Simulation summary

Calculations on the (311) surface of L12 Pt3In [Pm-3m] (7.2 Å film) with hybrid DFT (HSE06) (remark: doubtful: it includes the strain energy of another functional's geometry) yield a surface energy of 1.76 J/m².